DFT results

| Crystal | System | Method | Remark | Result |
|---|---|---|---|---|
| Ge(100)-(2×1), with one H on each dimer atom | reaction Ge-H* + AlMe3 → Ge-AlMe2* + CH4 (ligand exchange on a hydrogen-ended surface), 1.28 nm² cell | transition-state theory on ωB97M-V//r²SCAN+rVV10 | not checked against measurements | log₁₀ of the rate of crossing the barrier from the gas, per free site, in s⁻¹, at p = 1 Torr and T = 100 °C -7.2; log₁₀ of the rate of crossing the barrier from the gas, per free site, in s⁻¹, at p = 1 Torr and T = 200 °C -5.5; log₁₀ of the rate of crossing the barrier from the gas, per free site, in s⁻¹, at p = 1 Torr and T = 300 °C -4.5; log₁₀ of the rate of crossing the barrier from the gas, per free site, in s⁻¹, at p = 1 Torr and T = 400 °C -3.7; log10 k (s⁻¹) for barrier crossing from the adsorbed state, 100 °C -2.2; log10 k (s⁻¹) for barrier crossing from the adsorbed state, 200 °C 1.0 |
| H:Si<sub>0.5</sub>Ge<sub>0.5</sub>(100)-2×1 (two H per dimer, one on each atom) | reaction Si-H* + GaMe3 → Si-GaMe2* + CH4 (ligand exchange on a hydrogen-ended surface), 1.22 nm² surface cell | transition-state theory on rev-vdW-DF2//r²SCAN+rVV10 | not checked against measurements; one random arrangement of the alloy | log₁₀ of the rate of crossing the barrier from the gas, per free site, in s⁻¹, at p = 1 Torr and T = 100 °C -8.6; log₁₀ of the rate of crossing the barrier from the gas, per free site, in s⁻¹, at p = 1 Torr and T = 200 °C -6.8; log₁₀ of the rate of crossing the barrier from the gas, per free site, in s⁻¹, at p = 1 Torr and T = 300 °C -5.6; log₁₀ of the rate of crossing the barrier from the gas, per free site, in s⁻¹, at p = 1 Torr and T = 400 °C -4.7; log10 k (s⁻¹) for barrier crossing from the adsorbed state, 100 °C -1.3; log10 k (s⁻¹) for barrier crossing from the adsorbed state, 200 °C 1.6 |
| α-cristobalite SiO2(101) with 4.9 Si-H per nm² | etch step (*O)3SiH + HCl(g) → (*O)3SiCl + H2(g) (HCl replacing H), 1.63 nm² surface cell | transition-state theory on HSE06-D3(BJ)//r²SCAN+rVV10 with a ωB97M-V cluster correction | r2SCAN+rVV10 missed its lab check on barriers | base-10 logarithm of the reaction rate in s⁻¹ per unoccupied site, starting from the gaseous reactant at 1 Torr and 25 °C -26.0; base-10 logarithm of the reaction rate in s⁻¹ per unoccupied site, starting from the gaseous reactant at 1 Torr and 250 °C -13.7; base-10 logarithm of the reaction rate in s⁻¹ per unoccupied site, starting from the gaseous reactant at 1 Torr and 600 °C -7.0; log₁₀ of the surface reaction rate constant k (s⁻¹) from the adsorbed state at 25 °C -20.0; log₁₀ of the surface reaction rate constant k (s⁻¹) from the adsorbed state at 250 °C -6.4 |
| Si(001) 2×1 surface, H-terminated away from the reaction site, with one As atom immediately beneath the site | reaction Ge2H6(g) → GeH3* + GeH3* (dissociative adsorption) at the two atoms of one dimer (bare Si and bare Si), 2.36 nm² surface cell | transition-state theory on HSE06-D3(BJ)//r²SCAN+rVV10 | r2SCAN+rVV10 missed its lab check on barriers | log₁₀ of the rate of crossing the barrier from the gas, per free site, in s⁻¹, at p = 1 Torr and T = 400 °C 0.3; log₁₀ of the rate of crossing the barrier from the gas, per free site, in s⁻¹, at p = 1 Torr and T = 600 °C 0.8; log₁₀ of the rate of crossing the barrier from the gas, per free site, in s⁻¹, at p = 1 Torr and T = 800 °C 1.1; log₁₀ of the rate of crossing the barrier from the gas, per free site, in s⁻¹, at p = 1 Torr and T = 1000 °C 1.4; log10 k (s⁻¹) for barrier crossing from the adsorbed state, 400 °C 6.7; log10 k (s⁻¹) for barrier crossing from the adsorbed state, 600 °C 8.1 |
| (111) surface of silicon with every outermost atom terminated by a single hydrogen atom | etch step (*Si)SiBr3 + H2O(g) → *SiH + SiBr3(OH)(g) (H2O breaking the last Si-Si back bond), 1.15 nm² surface cell | transition-state theory on RPBE//r²SCAN+rVV10 | r2SCAN+rVV10 missed its lab check on barriers | base-10 logarithm of the reaction rate in s⁻¹ per unoccupied site, starting from the gaseous reactant at 1 Torr and 25 °C -27.5; base-10 logarithm of the reaction rate in s⁻¹ per unoccupied site, starting from the gaseous reactant at 1 Torr and 250 °C -14.7; base-10 logarithm of the reaction rate in s⁻¹ per unoccupied site, starting from the gaseous reactant at 1 Torr and 600 °C -7.8 |
| a-Si<sub>2</sub>N<sub>2</sub>O (1.7 NH<sub>2</sub> nm⁻², 3.4 OH nm⁻², 3.4 NH nm⁻²) | etch step (*NH)(*O)SiF2 + H2O(g) → (*NH)SiF2(OH) + *OH (H2O breaking the Si-O back bond; once the site has reacted with 1 HF), at the Si that starts bonded to F at 1.58, F at 1.60, O at 1.62 and N at 1.68 Å, whose 1.62 Å bond breaks, 1.18 nm² cell | transition-state theory on HSE06-D3(BJ)//r²SCAN+rVV10 | r2SCAN+rVV10 missed its lab check on barriers; a higher saddle may lie on the way; its edge-sharing tetrahedra may be unusually reactive; one patch of a glass that a learned potential made; one site of one small amorphous model; the surface is metastable, as it has a lower form | base-10 logarithm of the reaction rate in s⁻¹ per unoccupied site, starting from the gaseous reactant at 1 Torr and 25 °C -18.4; base-10 logarithm of the reaction rate in s⁻¹ per unoccupied site, starting from the gaseous reactant at 1 Torr and 250 °C -9.8; base-10 logarithm of the reaction rate in s⁻¹ per unoccupied site, starting from the gaseous reactant at 1 Torr and 600 °C -5.2; log₁₀ of the surface reaction rate constant k (s⁻¹) from the adsorbed state at 25 °C -14.9; log₁₀ of the surface reaction rate constant k (s⁻¹) from the adsorbed state at 250 °C -3.4; log₁₀ of the surface reaction rate constant k (s⁻¹) from the adsorbed state at 600 °C 2.7 |
| β-Si3N4(0001) with 6.0 OH and 6.0 NH per nm² | etch step (*N)2(*NH)SiF + HF(g) → (*N)2SiF2···*NH2 (HF adding across the Si-N back bond (to *NH)), 1.50 nm² cell | transition-state theory on HSE06-D3(BJ)//r²SCAN+rVV10 with a CCSD(T) cluster correction | r2SCAN+rVV10 missed its lab check on barriers; the surface is metastable, as it has a lower form | base-10 logarithm of the reaction rate in s⁻¹ per unoccupied site, starting from the gaseous reactant at 1 Torr and 25 °C -15.0; base-10 logarithm of the reaction rate in s⁻¹ per unoccupied site, starting from the gaseous reactant at 1 Torr and 250 °C -7.6; base-10 logarithm of the reaction rate in s⁻¹ per unoccupied site, starting from the gaseous reactant at 1 Torr and 600 °C -3.6; log₁₀ of the surface reaction rate constant k (s⁻¹) from the adsorbed state at 25 °C -10.3; log₁₀ of the surface reaction rate constant k (s⁻¹) from the adsorbed state at 250 °C -0.7; log₁₀ of the surface reaction rate constant k (s⁻¹) from the adsorbed state at 600 °C 4.4 |
| amorphous HfO<sub>2</sub> surface with an F coverage of 6.7 nm⁻² | ligand transfer F* + AlCl(CH3)2 → CH3* + AlFCl(CH3), which hands CH3 to a top Hf atom (originally bonded to 5 F and 1 O), 1.19 nm² surface cell | transition-state theory on RPBE//r²SCAN+rVV10 | r2SCAN+rVV10 missed its lab check on barriers; one patch of a glass that a learned potential made; the barrier may be largely the molecule's release from another site; the products lie above the transition state; the surface is metastable, as it has a lower form | log10 of the rate per vacant site in s⁻¹ for barrier crossing from the gas phase, 1 Torr and 350 °C -6.0; log10 k (k in s⁻¹) at 150 °C, starting from the adsorbed state -1.1; log10 k (k in s⁻¹) at 250 °C, starting from the adsorbed state 1.4; log10 k (k in s⁻¹) at 350 °C, starting from the adsorbed state 3.2 |
| clean Ge(001)-2x1 | reaction SiH4(g) → SiH3* + H* (dissociative adsorption; SiH3 goes to the P atom and H to the Ge atom) at the two atoms of one dimer (bare Ge and bare P), 2.56 nm² surface cell | transition-state theory on rev-vdW-DF2//r²SCAN+rVV10 | r2SCAN+rVV10 missed its lab check on barriers | log₁₀ of the rate of crossing the barrier from the gas, per free site, in s⁻¹, at p = 1 Torr and T = 300 °C 0.3; log₁₀ of the rate of crossing the barrier from the gas, per free site, in s⁻¹, at p = 1 Torr and T = 400 °C 0.7; log₁₀ of the rate of crossing the barrier from the gas, per free site, in s⁻¹, at p = 1 Torr and T = 500 °C 0.9; log10 k (s⁻¹) for barrier crossing from the adsorbed state, 300 °C 7.5; log10 k (s⁻¹) for barrier crossing from the adsorbed state, 400 °C 8.1; log10 k (s⁻¹) for barrier crossing from the adsorbed state, 500 °C 8.6 |
| H-covered InN(0001)-2×2 with N adatoms | reaction H(g) + H* → H2(g) (abstraction by a radical) at a surface N adatom, 1.30 nm² cell | transition-state theory on RPBE//r²SCAN+rVV10 | r2SCAN+rVV10 missed its lab check on barriers | log₁₀ of the rate of crossing the barrier from the gas, per free site, in s⁻¹, at p = 1 Torr and T = 400 °C 4.7; log₁₀ of the rate of crossing the barrier from the gas, per free site, in s⁻¹, at p = 1 Torr and T = 550 °C 4.9; log₁₀ of the rate of crossing the barrier from the gas, per free site, in s⁻¹, at p = 1 Torr and T = 700 °C 5.0 |
| otherwise H-covered 4H-SiC(11-20) | reaction H2(g) + Cl* → H* + HCl(g) (exchange with a surface group; the two bonds swap partners) at a surface Si atom, a neighbouring C bears H, 1.07 nm² cell | transition-state theory on ωB97M-V//r²SCAN+rVV10 | not checked against measurements | log₁₀ of the rate of crossing the barrier from the gas, per free site, in s⁻¹, at p = 1 Torr and T = 1100 °C -4.7; log₁₀ of the rate of crossing the barrier from the gas, per free site, in s⁻¹, at p = 1 Torr and T = 1350 °C -3.3; log₁₀ of the rate of crossing the barrier from the gas, per free site, in s⁻¹, at p = 1 Torr and T = 1600 °C -2.2 |
| bare ruthenium (0001) facet | etch step SF6(g) → 3 F (each on 1 Ru) + SF3 (near the surface, with no covalent bond to it), where the SF3 is held as a cation (SF6 breaking its S-F bond), 1.01 nm² surface cell | transition-state theory on RPBE//r²SCAN+rVV10 | not checked against measurements | log10 of the rate per vacant site in s⁻¹ for barrier crossing from the gas phase, 1 Torr and 250 °C -2.5; log10 of the rate per vacant site in s⁻¹ for barrier crossing from the gas phase, 1 Torr and 600 °C 0.2 |
| H-covered AlN(0001) | reaction SiH4(g) + H* → SiH3* + H2(g) (exchange with a surface group; the molecule's H atom bonds to the surface group's H atom, and the rest of the molecule stays on the surface) at a surface Al atom, H on three top atoms in four, 1.00 nm² cell | transition-state theory on r²SCAN+rVV10 | not checked against measurements | log₁₀ of the rate of crossing the barrier from the gas, per free site, in s⁻¹, at p = 1 Torr and T = 1100 °C 2.3; log₁₀ of the rate of crossing the barrier from the gas, per free site, in s⁻¹, at p = 1 Torr and T = 1350 °C 2.5; log₁₀ of the rate of crossing the barrier from the gas, per free site, in s⁻¹, at p = 1 Torr and T = 1600 °C 2.7; log10 k (s⁻¹) for barrier crossing from the adsorbed state, 1100 °C 8.0; log10 k (s⁻¹) for barrier crossing from the adsorbed state, 1350 °C 8.6; log10 k (s⁻¹) for barrier crossing from the adsorbed state, 1600 °C 9.1 |
| amorphous Al2O3 with 7.2 F per nm² | etch step *AlF2 + HCl(g) → *AlF2-Cl + H (on 1 O) (HCl splitting its H-Cl bond), at a site with one Al that starts bonded to F at 1.65, F at 1.72, O at 1.79 and O at 1.82 Å, 1.11 nm² cell | transition-state theory on r²SCAN+rVV10 | not checked against measurements; one patch of a glass that a learned potential made; one site of one small amorphous model; the surface is metastable, as it has a lower form | base-10 logarithm of the reaction rate in s⁻¹ per unoccupied site, starting from the gaseous reactant at 1 Torr and 250 °C 0.7; base-10 logarithm of the reaction rate in s⁻¹ per unoccupied site, starting from the gaseous reactant at 1 Torr and 600 °C 1.4; log₁₀ of the surface reaction rate constant k (s⁻¹) from the adsorbed state at 25 °C -1.5; log₁₀ of the surface reaction rate constant k (s⁻¹) from the adsorbed state at 250 °C 4.5; log₁₀ of the surface reaction rate constant k (s⁻¹) from the adsorbed state at 600 °C 7.7 |
| fluorinated (111)-oriented slab of bixbyite In<sub>2</sub>O<sub>3</sub> with 3.4 × 10¹⁴ fluorine atoms per cm² | ligand transfer F* + SiCl2(CH3)2 → Cl* + SiFCl(CH3)2, which hands Cl to a top In atom (originally bonded to 3 O and 3 F), 1.78 nm² surface cell | transition-state theory on HSE06-D3(BJ)//r²SCAN+rVV10 | r2SCAN+rVV10 missed its lab check on barriers | log10 of the rate per vacant site in s⁻¹ for barrier crossing from the gas phase, 1 Torr and 150 °C -3.7; log10 of the rate per vacant site in s⁻¹ for barrier crossing from the gas phase, 1 Torr and 250 °C -3.0; log10 of the rate per vacant site in s⁻¹ for barrier crossing from the gas phase, 1 Torr and 350 °C -2.5; log10 k (k in s⁻¹) at 150 °C, starting from the adsorbed state 1.9; log10 k (k in s⁻¹) at 250 °C, starting from the adsorbed state 3.7; log10 k (k in s⁻¹) at 350 °C, starting from the adsorbed state 4.9 |
| clean (101) surface of anatase TiO<sub>2</sub> | etch step CH3F(g) → CH3 (on 1 O) + F (on 1 Ti) (CH3F breaking its C-F bond), 1.16 nm² surface cell | transition-state theory on ωB97M-V//r²SCAN+rVV10 | not checked against measurements | log10 of the rate per vacant site in s⁻¹ for barrier crossing from the gas phase, 1 Torr and 25 °C -17.5; log10 of the rate per vacant site in s⁻¹ for barrier crossing from the gas phase, 1 Torr and 250 °C -9.3; log10 of the rate per vacant site in s⁻¹ for barrier crossing from the gas phase, 1 Torr and 600 °C -4.8; log10 k (k in s⁻¹) at 25 °C, starting from the adsorbed state -17.1; log10 k (k in s⁻¹) at 250 °C, starting from the adsorbed state -4.7; log10 k (k in s⁻¹) at 600 °C, starting from the adsorbed state 1.9 |